Relaxed structures from a DFT study of Br on Se's site in MgZn7Se8 (F-43m)

They can include metastable forms and reference structures, such as a clean host or a free molecule. Learned potentials proposed many of the starting structures, and made any amorphous part.

A periodic cell (BrMg4Se31Zn28, charge +1), relaxed in r2SCAN:
64
Lattice="0 11.4043 0 -11.4043 0 0 0 0 11.4043" pbc="T T T"
Se -4.264 1.425 1.418
Se -1.448 4.298 1.4
Se -9.982 7.14 1.416
Se -4.23 7.176 1.443
Se -7.106 9.957 1.398
Br -9.929 1.472 1.458
Se -7.162 4.244 1.457
Se -1.448 9.956 1.464
Zn -5.677 2.846 2.833
Zn -8.561 5.729 2.832
Zn -0.023 8.529 2.847
Zn -2.876 11.383 2.847
Zn -2.877 5.724 2.858
Zn -5.684 8.527 2.858
Zn -0.189 3.009 3.008
Zn -8.401 11.214 3.003
Se -7.164 1.475 4.233
Se -9.929 4.244 4.235
Se -1.467 7.158 4.247
Se -4.25 9.94 4.245
Se -1.451 1.406 4.293
Se -4.281 4.278 4.268
Se -7.13 7.124 4.268
Se -10.001 9.954 4.294
Mg -5.691 0.011 5.703
Zn -8.567 2.839 5.73
Zn -2.876 2.867 5.722
Mg -11.396 5.717 5.704
Zn -5.699 5.707 5.699
Zn -8.539 8.531 5.722
Zn -2.861 8.549 5.707
Zn -0.007 11.4 5.734
Se -9.985 1.423 7.133
Se -7.127 4.279 7.114
Se -1.459 4.256 7.147
Se -4.279 7.129 7.121
Se -7.15 9.947 7.146
Se -1.431 9.976 7.131
Se -4.234 1.457 7.168
Se -9.95 7.173 7.168
Zn -5.687 2.866 8.53
Zn -0.021 2.854 8.526
Zn -8.54 5.721 8.53
Zn -2.853 5.711 8.54
Zn -5.696 8.556 8.541
Zn -8.553 11.385 8.524
Zn -0.006 8.562 8.559
Zn -2.845 11.403 8.561
Se -7.109 1.408 9.948
Se -1.452 1.475 9.947
Se -9.997 4.297 9.948
Se -4.245 4.255 9.93
Se -7.15 7.161 9.931
Se -9.931 9.954 9.946
Se -1.425 7.135 9.97
Se -4.271 9.981 9.97
Zn -8.413 2.993 11.223
Zn -5.672 0.002 11.399
Zn -2.878 2.852 11.382
Mg -5.69 5.716 11.399
Zn -0.001 5.731 11.398
Zn -8.555 8.528 11.381
Zn -2.84 8.566 11.393
Mg -0.034 11.372 11.36

A periodic cell (BrMg4Se31Zn28, charge -1), relaxed in r2SCAN:
64
Lattice="0 11.4043 0 -11.4043 0 0 0 0 11.4043" pbc="T T T"
Zn -5.675 0.018 0.011
Zn -0.001 5.721 0.034
Zn -8.597 8.588 0
Mg -0.165 0.206 0.207
Br -9.462 1.359 1.385
Se -4.254 1.431 1.411
Se -1.489 4.413 1.423
Se -9.929 7.109 1.44
Se -7.055 9.924 1.412
Se -7.103 4.289 1.479
Se -4.259 7.165 1.466
Se -1.452 9.811 1.463
Zn -0.926 1.992 1.971
Zn -5.669 2.828 2.837
Zn -2.747 11.403 2.837
Zn -8.593 5.635 2.948
Zn -2.86 5.754 2.885
Zn -11.379 8.482 2.864
Zn -5.681 8.517 2.885
Zn -8.298 11.231 3.022
Se -10.009 4.123 4.133
Se -4.226 9.936 4.236
Se -7.105 1.48 4.299
Se -4.284 4.29 4.287
Se -7.135 7.128 4.3
Se -1.433 7.152 4.295
Se -9.969 9.985 4.284
Se -1.455 1.428 4.4
Zn -8.593 2.946 5.648
Mg -11.309 5.63 5.637
Zn -11.398 0.033 5.737
Zn -2.854 2.874 5.74
Zn -5.694 5.719 5.723
Zn -8.561 8.539 5.732
Zn -2.828 8.564 5.708
Mg -5.679 11.378 5.723
Se -9.924 1.444 7.118
Se -7.134 4.303 7.128
Se -4.271 7.155 7.141
Se -1.402 9.97 7.132
Se -4.266 1.469 7.159
Se -1.428 4.279 7.151
Se -9.97 7.173 7.175
Se -7.182 9.952 7.182
Zn -11.385 2.848 8.508
Zn -5.68 2.887 8.523
Zn -8.557 5.731 8.541
Zn -2.82 5.716 8.54
Zn -2.858 11.398 8.504
Zn -11.38 8.609 8.599
Zn -5.712 8.569 8.567
Zn -8.595 11.398 8.588
Se -1.473 1.465 9.824
Se -7.062 1.418 9.917
Se -4.232 4.262 9.921
Se -9.967 4.283 9.979
Se -1.395 7.135 9.96
Se -7.186 7.19 9.95
Se -4.264 9.986 9.973
Se -10.025 10.054 10.057
Zn -8.314 3.012 11.243
Zn -2.762 2.862 11.392
Mg -5.685 5.729 11.381
Zn -2.855 8.505 11.383

A periodic cell (BrMg4Se31Zn28, charge +1), relaxed in r2SCAN:
64
Lattice="0 11.4043 0 -11.4043 0 0 0 0 11.4043" pbc="T T T"
Zn -5.712 0.006 0.01
Zn -8.559 2.845 0.007
Zn -2.848 2.838 0.01
Zn -11.398 5.692 0.011
Mg -5.703 5.702 0.016
Zn -8.566 8.557 0.011
Zn -2.852 8.552 0.024
Se -4.277 1.423 1.425
Se -1.426 4.273 1.424
Se -9.98 7.127 1.425
Se -7.13 9.978 1.425
Se -9.948 1.456 1.459
Se -7.162 4.241 1.454
Se -4.244 7.16 1.458
Se -1.452 9.951 1.455
Zn -8.558 0.002 2.848
Zn -2.844 0.005 2.841
Zn -11.402 2.846 2.849
Zn -5.715 2.836 2.839
Zn -8.568 5.687 2.838
Zn -2.856 5.699 2.831
Zn -5.705 8.548 2.832
Zn -11.4 8.558 2.843
Se -7.164 1.455 4.24
Se -9.947 4.238 4.24
Se -1.45 7.142 4.23
Se -4.262 9.956 4.228
Se -1.425 1.427 4.271
Se -4.262 4.261 4.26
Se -7.144 7.142 4.259
Se -9.977 9.979 4.271
Zn -5.852 5.553 5.557
Zn -2.724 8.68 5.576
Zn -11.397 0.007 5.692
Mg -5.698 0.018 5.696
Zn -8.567 2.835 5.691
Zn -2.854 2.827 5.704
Mg -11.385 5.705 5.696
Zn -8.577 8.55 5.703
Se -9.978 1.424 7.126
Se -1.442 4.233 7.136
Se -7.145 4.259 7.146
Br -4.268 7.136 7.122
Se -7.168 9.959 7.136
Se -1.414 9.989 7.142
Se -4.244 1.457 7.161
Se -9.947 7.16 7.161
Zn -8.562 0.003 8.556
Zn -2.853 0.016 8.553
Zn -11.399 2.836 8.558
Zn -5.707 2.822 8.554
Zn -8.581 5.697 8.555
Zn -11.386 8.551 8.554
Zn -2.711 5.558 8.695
Zn -5.841 8.688 8.692
Se -1.46 1.459 9.946
Se -9.943 9.945 9.945
Se -7.134 1.423 9.979
Se -4.268 4.226 9.958
Se -9.981 4.269 9.979
Se -7.178 7.137 9.958
Se -1.415 7.145 9.988
Se -4.259 9.988 9.988
Mg -11.4 0.004 11.4

A periodic cell (BrMg4Se31Zn28, charge -1), relaxed in r2SCAN:
64
Lattice="0 11.4043 0 -11.4043 0 0 0 0 11.4043" pbc="T T T"
Zn -8.65 8.59 0.009
Zn -2.752 8.641 0.042
Se -4.272 1.405 1.428
Se -9.918 1.471 1.442
Se -7.146 4.243 1.442
Se -1.404 4.248 1.382
Se -9.993 7.12 1.439
Se -4.217 7.167 1.404
Se -7.141 9.985 1.393
Se -1.382 10.008 1.526
Zn -8.54 0.009 2.841
Zn -5.707 2.815 2.814
Zn -11.38 2.85 2.835
Zn -8.574 5.679 2.816
Zn -2.86 5.682 2.781
Zn -5.691 8.529 2.782
Zn -2.831 0.047 2.863
Zn -11.352 8.559 2.871
Se -7.145 1.443 4.244
Se -9.947 4.24 4.244
Se -4.241 4.208 4.194
Se -7.169 7.143 4.19
Se -1.403 7.111 4.158
Se -4.27 9.987 4.162
Se -1.395 1.45 4.28
Se -9.929 9.982 4.288
Zn -5.83 5.551 5.429
Zn -2.711 8.672 5.441
Zn -11.374 0.008 5.683
Zn -8.557 2.83 5.682
Mg -0.067 5.625 5.743
Mg -5.764 11.319 5.746
Zn -2.769 2.9 5.753
Zn -8.478 8.592 5.761
Br -4.266 7.101 6.583
Se -9.963 1.418 7.114
Se -4.241 1.439 7.093
Se -7.109 4.285 7.096
Se -9.958 7.149 7.096
Se -1.43 9.967 7.083
Se -1.571 4.329 7.258
Se -7.05 9.804 7.263
Zn -2.861 0.02 8.521
Zn -5.692 2.796 8.515
Zn -0.049 2.899 8.455
Zn -8.598 5.7 8.513
Zn -11.387 8.529 8.516
Zn -8.494 11.316 8.458
Zn -3.478 6.278 9.272
Zn -5.144 7.945 9.295
Se -7.154 1.412 9.931
Se -1.415 1.439 9.893
Se -9.976 4.242 9.938
Se -9.967 9.97 9.896
Se -4.255 4.068 9.993
Se -7.345 7.138 10.008
Se -1.319 7.18 10.057
Se -4.213 10.084 10.065
Mg -5.7 5.695 11.302
Mg -11.378 0.018 11.38
Zn -5.728 0.041 11.391
Zn -2.808 2.755 11.397
Zn -8.531 2.859 11.369
Zn -11.354 5.674 11.387

A periodic cell (BrMg4Se31Zn28, charge +1), relaxed in r2SCAN with forces of up to 0.11 eV/Å left:
64
Lattice="0 11.4043 0 -11.4043 0 0 0 0 11.4043" pbc="T T T"
Zn -11.399 5.726 0.002
Zn -5.672 11.389 0.002
Se -4.271 1.429 1.422
Se -1.455 4.303 1.41
Se -9.994 7.145 1.423
Se -7.132 9.961 1.391
Se -1.46 9.953 1.449
Br -9.941 1.499 1.474
Se -7.163 4.25 1.458
Se -4.25 7.175 1.451
Zn -5.68 2.863 2.841
Zn -8.577 5.723 2.825
Zn -2.877 11.38 2.842
Zn -2.885 5.731 2.857
Zn -5.72 8.532 2.855
Zn -0.04 8.541 2.853
Zn -8.427 11.247 2.972
Zn -0.232 3.056 3.062
Se -7.17 1.481 4.228
Se -9.94 4.258 4.247
Se -4.26 9.936 4.238
Se -1.458 1.404 4.296
Se -4.284 4.283 4.277
Se -7.146 7.116 4.261
Se -1.474 7.162 4.252
Se -10.008 9.964 4.279
Mg -5.698 0.014 5.691
Zn -8.578 2.835 5.725
Zn -2.885 2.856 5.731
Mg -11.402 5.727 5.71
Zn -5.727 5.706 5.701
Zn -8.56 8.527 5.699
Zn -2.88 8.546 5.714
Zn -0.007 11.392 5.732
Se -9.993 1.426 7.133
Se -7.144 4.274 7.115
Se -1.464 4.256 7.145
Se -4.301 7.128 7.124
Se -7.166 9.946 7.126
Se -1.442 9.976 7.129
Se -4.247 1.453 7.175
Se -9.955 7.176 7.168
Zn -5.702 2.865 8.532
Zn -0.029 2.857 8.53
Zn -8.555 5.723 8.535
Zn -2.878 5.697 8.535
Zn -5.731 8.555 8.536
Zn -8.56 11.381 8.521
Zn -0.029 8.544 8.555
Zn -2.852 11.399 8.577
Se -4.253 4.244 9.94
Se -7.168 7.159 9.938
Se -9.953 9.956 9.935
Se -7.115 1.397 9.954
Se -1.453 1.473 9.953
Se -9.997 4.292 9.957
Se -1.437 7.112 9.969
Se -4.282 9.968 9.965
Zn -8.405 2.988 11.231
Zn -2.874 2.845 11.39
Mg -5.696 5.715 11.397
Zn -8.582 8.539 11.374
Zn -2.859 8.545 11.384
Mg -0.017 11.385 11.38

A periodic cell (BrMg8Se63Zn56, charge +1), relaxed in r2SCAN:
128
Lattice="-11.4043 0 11.4043 0 11.4043 11.4043 -11.4043 11.4043 0" pbc="T T T"
Zn -5.712 2.861 2.858
Zn -8.553 5.7 2.852
Zn -2.874 5.73 2.868
Zn -5.687 8.542 2.866
Zn -0.207 3.042 3.04
Zn -8.404 11.241 2.998
Se -4.279 4.283 4.283
Se -7.132 7.131 4.277
Se -9.999 9.964 4.289
Se -12.854 12.811 4.298
Zn -8.55 2.858 5.694
Zn -2.874 2.869 5.727
Zn -5.705 5.714 5.709
Mg -0.001 5.725 5.724
Zn -8.543 8.543 5.72
Zn -2.855 8.564 5.71
Zn -11.4 11.41 5.739
Mg -5.69 11.407 5.716
Zn -8.558 14.251 5.735
Se -7.13 4.278 7.129
Se -4.276 7.134 7.131
Se -12.834 9.975 7.131
Se -9.979 12.833 7.141
Se -9.95 7.162 7.16
Se -7.16 9.951 7.161
Se -15.65 12.858 7.163
Se -12.864 15.655 7.162
Zn -5.683 2.87 8.535
Zn -8.539 5.726 8.537
Zn -14.256 5.705 8.55
Zn -2.853 5.713 8.556
Zn -11.4 8.559 8.555
Zn -5.7 8.561 8.555
Zn -0.008 8.561 8.555
Zn -14.251 11.409 8.557
Zn -8.548 11.403 8.562
Zn -11.414 14.265 8.563
Zn -5.704 14.256 8.555
Zn -8.556 17.109 8.556
Se -7.157 7.163 9.949
Se -9.945 9.947 9.945
Se -12.862 12.862 9.947
Se -15.648 15.652 9.948
Se -9.999 4.294 9.962
Se -12.834 7.134 9.975
Se -15.677 9.974 9.975
Se -4.273 9.985 9.98
Se -18.512 12.81 9.957
Se -7.128 12.833 9.979
Se -9.978 15.682 9.977
Se -12.83 18.539 9.982
Zn -8.394 3.007 11.224
Zn -11.401 5.743 11.408
Mg -5.687 5.718 11.403
Zn -14.253 8.559 11.409
Zn -8.546 8.568 11.398
Zn -2.851 8.561 11.401
Zn -17.071 11.407 11.408
Mg -11.401 11.406 11.406
Zn -5.708 11.406 11.403
Mg -0.027 11.377 11.375
Zn -14.246 14.264 11.396
Zn -8.556 14.258 11.407
Zn -2.881 14.25 11.397
Zn -11.409 17.104 11.4
Mg -5.706 17.104 11.406
Zn -8.568 19.934 11.39
Se -12.853 4.299 12.81
Se -9.979 7.145 12.831
Se -18.519 9.96 12.81
Se -7.128 9.98 12.832
Se -15.669 12.832 12.829
Se -4.284 12.835 12.833
Se -12.831 15.681 12.829
Se -9.98 18.528 12.828
Se -15.652 7.165 12.86
Se -12.863 9.947 12.863
Br -21.335 12.876 12.872
Se -9.946 12.865 12.863
Se -7.163 15.649 12.864
Se -18.565 15.651 12.875
Se -15.641 18.573 12.864
Se -12.856 21.364 12.871
Zn -8.558 5.741 14.246
Zn -2.881 11.399 14.245
Zn -17.074 14.255 14.248
Zn -11.417 19.935 14.243
Zn -11.413 8.568 14.264
Zn -5.702 8.559 14.251
Zn -14.247 11.403 14.26
Zn -8.554 11.412 14.254
Zn -11.402 14.258 14.252
Zn -14.252 17.109 14.25
Se -15.649 9.952 15.65
Se -18.565 12.879 15.648
Se -7.16 12.864 15.649
Se -9.944 15.648 15.646
Se -12.863 18.562 15.65
Se -12.864 7.164 15.655
Se -9.977 9.981 15.681
Se -12.83 12.832 15.679
Se -21.335 15.659 15.655
Se -15.679 15.682 15.678
Se -18.531 18.534 15.68
Se -15.65 21.348 15.651
Zn -8.555 8.56 17.104
Zn -11.407 11.406 17.101
Mg -5.705 11.405 17.103
Zn -14.253 14.256 17.104
Zn -17.106 17.109 17.105
Mg -11.401 17.104 17.102
Zn -14.256 19.957 17.104
Se -12.83 9.987 18.538
Se -9.978 12.833 18.526
Se -18.533 15.682 18.532
Se -15.68 18.532 18.53
Se -15.643 12.869 18.57
Se -12.865 15.652 18.561
Se -21.346 18.578 18.575
Se -18.562 21.347 18.563
Zn -8.563 11.398 19.927
Zn -11.413 14.25 19.931
Zn -14.255 11.41 19.961
Zn -17.107 19.957 19.955
Se -15.651 15.654 21.346
Se -18.563 18.564 21.348
Se -12.853 12.876 21.362
Se -21.342 21.361 21.354

A periodic cell (BrMg4Se31Zn28, charge +1), relaxed in HSE06:
64
Lattice="0 11.4043 0 -11.4043 0 0 0 0 11.4043" pbc="T T T"
Zn -5.682 0.003 -0.001
Se -4.274 1.429 1.419
Se -1.44 4.293 1.399
Se -9.977 7.133 1.42
Se -4.241 7.165 1.449
Se -7.115 9.964 1.4
Br -9.933 1.472 1.455
Se -7.154 4.252 1.453
Se -1.443 9.964 1.457
Zn -5.689 2.845 2.836
Zn -8.56 5.717 2.835
Zn -0.015 8.535 2.842
Zn -2.871 11.392 2.842
Zn -2.867 5.713 2.853
Zn -5.692 8.539 2.853
Zn -0.183 3.004 3.004
Zn -8.404 11.225 3.001
Se -7.159 1.468 4.238
Se -9.939 4.248 4.238
Se -1.457 7.155 4.245
Se -4.251 9.95 4.244
Se -1.444 1.402 4.286
Se -4.283 4.274 4.263
Se -7.132 7.124 4.263
Se -10.003 9.962 4.284
Mg -5.692 0.013 5.699
Zn 0 0.001 5.724
Zn -8.565 2.841 5.715
Zn -2.867 2.861 5.709
Mg -11.393 5.715 5.7
Zn -5.708 5.699 5.695
Zn -8.545 8.54 5.709
Zn -2.855 8.553 5.703
Se -9.978 1.428 7.127
Se -7.135 4.271 7.117
Se -1.452 4.256 7.142
Se -4.28 7.127 7.119
Se -7.151 9.954 7.142
Se -1.426 9.982 7.129
Se -4.241 1.459 7.158
Se -9.947 7.165 7.159
Zn -5.694 2.861 8.537
Zn -0.014 2.851 8.53
Zn -8.546 5.712 8.537
Zn -2.852 5.706 8.547
Zn -5.7 8.556 8.547
Zn -8.556 11.392 8.531
Zn -2.847 0.003 8.557
Zn -0.001 8.559 8.557
Se -4.249 4.251 9.943
Se -7.155 7.157 9.942
Se -7.114 1.409 9.956
Se -1.445 1.468 9.953
Se -9.997 4.29 9.957
Se -1.424 7.135 9.974
Se -9.939 9.96 9.952
Se -4.27 9.983 9.975
Zn -8.412 2.993 11.234
Zn -2.87 2.848 11.39
Zn -11.402 5.725 11.402
Mg -5.692 5.714 11.399
Zn -8.559 8.536 11.389
Zn -2.844 8.562 11.401
Mg -0.024 11.381 11.369

A periodic cell (BrMg4Se31Zn28, net moment 1 μB), relaxed in HSE06:
64
Lattice="0 11.4043 0 -11.4043 0 0 0 0 11.4043" pbc="T T T"
Se -4.274 1.426 1.411
Se -1.45 4.296 1.39
Se -9.982 7.136 1.412
Se -4.238 7.17 1.441
Se -7.112 9.958 1.391
Br -9.936 1.471 1.452
Se -7.159 4.247 1.458
Se -1.45 9.958 1.452
Zn -5.678 2.853 2.829
Zn -8.556 5.728 2.826
Zn -2.874 5.715 2.849
Zn -5.697 8.534 2.849
Zn -0.015 8.54 2.833
Zn -2.871 11.391 2.833
Zn -0.188 3.004 2.996
Zn -8.409 11.229 2.991
Se -7.16 1.474 4.227
Se -9.934 4.246 4.228
Se -1.464 7.158 4.234
Se -4.25 9.942 4.234
Se -1.451 1.4 4.282
Se -4.281 4.278 4.264
Se -7.132 7.122 4.263
Se -10.005 9.958 4.282
Mg -5.697 0.007 5.694
Zn -0.004 0.001 5.717
Zn -8.566 2.838 5.714
Zn -2.865 2.861 5.7
Mg -11.401 5.71 5.696
Zn -5.702 5.704 5.694
Zn -8.543 8.543 5.699
Zn -2.858 8.55 5.697
Se -9.983 1.423 7.123
Se -7.134 4.275 7.11
Se -1.462 4.253 7.14
Se -4.279 7.128 7.116
Se -7.154 9.946 7.139
Se -1.431 9.978 7.12
Se -4.239 1.457 7.155
Se -9.949 7.168 7.152
Zn -5.699 2.856 8.528
Zn -0.014 2.855 8.518
Zn -8.55 5.711 8.53
Zn -2.853 5.708 8.537
Zn -5.696 8.557 8.537
Zn -0.009 8.553 8.548
Zn -8.552 11.391 8.517
Zn -2.851 11.402 8.551
Se -7.114 1.401 9.944
Se -1.452 1.471 9.939
Se -4.251 4.248 9.928
Se -10.005 4.294 9.945
Se -7.157 7.158 9.928
Se -9.938 9.952 9.936
Se -1.432 7.132 9.964
Se -4.272 9.976 9.966
Zn -8.408 2.998 11.221
Zn -5.677 0.002 11.39
Zn -2.876 2.846 11.38
Mg -5.699 5.708 11.396
Zn -0.001 5.729 11.389
Zn -8.56 8.533 11.38
Zn -2.842 8.564 11.389
Mg -0.03 11.377 11.362

A periodic cell (BrMg4Se31Zn28, charge -1), relaxed in HSE06:
64
Lattice="0 11.4043 0 -11.4043 0 0 0 0 11.4043" pbc="T T T"
Zn -5.662 0.009 0.01
Zn 0.001 5.731 0.032
Mg -0.167 0.218 0.214
Br -9.448 1.352 1.376
Se -4.248 1.428 1.42
Se -1.49 4.417 1.412
Se -9.923 7.108 1.448
Se -7.058 9.922 1.411
Se -7.101 4.297 1.479
Se -4.271 7.159 1.457
Se -1.449 9.822 1.454
Zn -0.898 2.017 1.994
Zn -5.657 2.843 2.843
Zn -2.741 11.401 2.84
Zn -2.861 5.759 2.878
Zn -11.392 8.483 2.855
Zn -5.672 8.525 2.885
Zn -8.598 5.63 2.955
Zn -8.306 11.233 3.024
Se -10.033 4.108 4.116
Se -4.226 9.955 4.24
Se -7.095 1.484 4.3
Se -4.267 4.3 4.296
Se -7.132 7.135 4.289
Se -1.428 7.141 4.305
Se -9.975 9.968 4.278
Se -1.459 1.43 4.405
Zn -8.602 2.947 5.643
Mg -11.296 5.628 5.63
Zn -11.396 0.028 5.728
Zn -2.853 2.873 5.747
Zn -5.702 5.717 5.716
Zn -8.558 8.54 5.73
Zn -2.836 8.562 5.704
Mg -5.673 11.379 5.721
Se -9.927 1.441 7.117
Se -7.136 4.298 7.131
Se -1.427 4.3 7.139
Se -4.267 7.143 7.133
Se -1.399 9.963 7.128
Se -4.27 1.462 7.151
Se -9.975 7.173 7.178
Se -7.174 9.959 7.182
Zn -11.396 2.849 8.495
Zn -5.677 2.885 8.524
Zn -2.833 5.71 8.547
Zn -2.856 11.397 8.495
Zn -8.562 5.725 8.551
Zn -11.378 8.612 8.613
Zn -5.704 8.559 8.561
Zn -8.598 11.396 8.595
Se -1.469 1.462 9.826
Se -7.059 1.414 9.925
Se -4.24 4.26 9.935
Se -9.984 4.277 9.982
Se -1.404 7.131 9.953
Se -7.179 7.187 9.96
Se -4.25 9.971 9.969
Se -10.039 10.076 10.072
Zn -8.322 3.01 11.245
Zn -2.772 2.857 11.389
Mg -5.68 5.727 11.381
Zn -2.85 8.497 11.393
Zn -8.607 8.592 11.401

A periodic cell (BrMg4Se31Zn28, charge +1), relaxed in DD-RSH-CAM:
64
Lattice="0 11.4043 0 -11.4043 0 0 0 0 11.4043" pbc="T T T"
Zn -5.683 0.004 -0.001
Se -4.274 1.429 1.42
Se -7.148 4.257 1.449
Se -1.438 4.288 1.398
Se -9.977 7.134 1.421
Se -4.246 7.159 1.443
Se -7.12 9.966 1.398
Br -9.938 1.468 1.454
Se -1.433 9.974 1.451
Zn -5.69 2.846 2.837
Zn -8.56 5.716 2.835
Zn -5.693 8.541 2.85
Zn -0.016 8.535 2.843
Zn -2.871 11.391 2.842
Zn -2.865 5.712 2.85
Zn -0.17 2.994 2.994
Zn -8.414 11.238 2.991
Se -7.155 1.464 4.243
Se -9.942 4.252 4.243
Se -1.442 1.4 4.282
Se -4.281 4.273 4.263
Se -7.133 7.126 4.262
Se -1.452 7.147 4.251
Se -10.005 9.965 4.281
Se -4.259 9.956 4.25
Mg -5.692 0.016 5.697
Zn 0 0.001 5.723
Zn -8.564 2.842 5.714
Zn -2.865 2.859 5.708
Mg -11.39 5.716 5.698
Zn -5.708 5.698 5.695
Zn -8.548 8.542 5.708
Zn -2.854 8.553 5.702
Se -9.978 1.428 7.128
Se -7.136 4.27 7.119
Se -1.446 4.263 7.134
Se -4.28 7.127 7.119
Se -7.144 9.961 7.134
Se -1.426 9.981 7.13
Se -4.247 1.452 7.153
Se -9.954 7.16 7.154
Zn -5.695 2.858 8.538
Zn -0.015 2.852 8.53
Zn -8.549 5.711 8.538
Zn -2.851 5.706 8.546
Zn -5.701 8.557 8.547
Zn -8.555 11.391 8.53
Zn -2.845 0.004 8.559
Zn 0.001 8.561 8.558
Se -4.257 4.256 9.949
Se -7.15 7.149 9.948
Se -7.119 1.407 9.959
Se -1.437 1.463 9.962
Se -9.999 4.286 9.96
Se -1.425 7.135 9.974
Se -9.944 9.969 9.961
Se -4.27 9.983 9.975
Zn -8.421 2.984 11.247
Zn -2.871 2.849 11.39
Zn -11.402 5.724 11.402
Mg -5.692 5.714 11.4
Zn -8.558 8.535 11.388
Zn -2.842 8.564 11.402
Mg -0.019 11.387 11.373

A periodic cell (BrMg4Se31Zn28, charge -1), relaxed in DD-RSH-CAM:
64
Lattice="0 11.4043 0 -11.4043 0 0 0 0 11.4043" pbc="T T T"
Zn -5.657 0.013 0.012
Zn -11.397 5.727 0.028
Zn -8.603 8.6 0
Mg -0.176 0.229 0.219
Br -9.438 1.35 1.379
Se -4.236 1.43 1.419
Se -1.491 4.426 1.416
Se -9.922 7.108 1.439
Se -1.445 9.82 1.449
Se -7.05 9.927 1.409
Se -7.094 4.302 1.477
Se -4.275 7.156 1.457
Zn -0.839 2.06 2.033
Zn -2.73 0.001 2.838
Zn -5.657 2.838 2.838
Zn -8.608 5.621 2.947
Zn -2.863 5.761 2.888
Zn -11.388 8.484 2.852
Zn -5.68 8.521 2.887
Zn -8.305 11.242 3.018
Se -10.06 4.095 4.101
Se -4.229 9.958 4.24
Se -7.09 1.482 4.307
Se -4.277 4.296 4.294
Se -7.145 7.122 4.293
Se -1.421 7.143 4.307
Se -9.972 9.976 4.274
Se -1.452 1.434 4.414
Zn -8.613 2.939 5.63
Mg -11.296 5.625 5.623
Zn -11.388 0.027 5.729
Zn -5.707 5.714 5.717
Zn -8.561 8.543 5.728
Zn -2.839 8.559 5.706
Mg -5.676 11.381 5.72
Zn -2.853 2.882 5.751
Se -9.921 1.438 7.118
Se -4.276 1.46 7.148
Se -7.152 4.296 7.121
Se -1.419 4.306 7.138
Se -4.277 7.144 7.136
Se -1.396 9.961 7.123
Se -9.977 7.162 7.17
Se -7.173 9.965 7.176
Zn -11.396 2.846 8.491
Zn -5.687 2.886 8.517
Zn -2.835 5.711 8.548
Zn -2.856 11.39 8.488
Zn -8.566 5.719 8.555
Zn -11.376 8.612 8.612
Zn -5.709 8.56 8.562
Zn -8.596 11.395 8.602
Se -1.469 1.456 9.821
Se -7.056 1.411 9.927
Se -4.249 4.261 9.939
Se -9.981 4.266 9.985
Se -1.397 7.128 9.955
Se -7.183 7.182 9.963
Se -4.254 9.972 9.968
Se -10.05 10.082 10.083
Zn -8.324 3.001 11.257
Zn -2.766 2.854 11.385
Mg -5.686 5.731 11.382
Zn -2.851 8.495 11.39

A periodic cell (BrMg4Se31Zn28, net moment 1 μB), relaxed in DD-RSH-CAM:
64
Lattice="0 11.4043 0 -11.4043 0 0 0 0 11.4043" pbc="T T T"
Se -4.275 1.424 1.411
Br -9.943 1.464 1.444
Se -7.151 4.255 1.45
Se -1.45 4.296 1.39
Se -9.983 7.134 1.412
Se -4.245 7.163 1.433
Se -7.112 9.958 1.391
Se -1.442 9.966 1.444
Zn -5.675 2.854 2.827
Zn -8.555 5.73 2.825
Zn -2.874 5.712 2.849
Zn -5.699 8.533 2.849
Zn -0.013 8.541 2.832
Zn -2.87 11.393 2.832
Zn -0.191 3.003 2.997
Zn -8.409 11.227 2.991
Se -7.152 1.468 4.234
Se -9.941 4.253 4.235
Se -1.456 7.151 4.241
Se -4.257 9.949 4.241
Se -1.451 1.398 4.283
Se -4.283 4.278 4.266
Se -7.132 7.121 4.265
Se -10.007 9.958 4.283
Mg -5.695 0.008 5.693
Zn -0.004 0 5.717
Zn -8.566 2.838 5.716
Zn -2.864 2.863 5.698
Mg -11.4 5.711 5.695
Zn -5.702 5.704 5.694
Zn -8.542 8.544 5.697
Zn -2.858 8.55 5.7
Se -9.984 1.421 7.123
Se -4.245 1.45 7.147
Se -7.134 4.275 7.11
Se -1.454 4.261 7.132
Se -4.281 7.126 7.116
Se -9.956 7.161 7.145
Se -7.146 9.954 7.131
Se -1.431 9.978 7.12
Zn -5.701 2.856 8.529
Zn -0.012 2.857 8.517
Zn -8.551 5.709 8.53
Zn -2.852 5.71 8.536
Zn -5.694 8.558 8.536
Zn -0.011 8.553 8.548
Zn -8.551 11.393 8.516
Zn -2.852 11.4 8.551
Se -7.114 1.399 9.946
Se -1.444 1.464 9.946
Se -10.007 4.294 9.947
Se -4.258 4.256 9.935
Se -7.149 7.151 9.935
Se -9.945 9.96 9.943
Se -1.432 7.13 9.966
Se -4.274 9.976 9.967
Zn -8.407 2.999 11.219
Zn -5.677 0.002 11.39
Zn -2.876 2.846 11.382
Mg -5.698 5.709 11.395
Zn -0.001 5.729 11.39
Zn -8.561 8.533 11.383
Zn -2.841 8.565 11.387
Mg -0.029 11.378 11.361
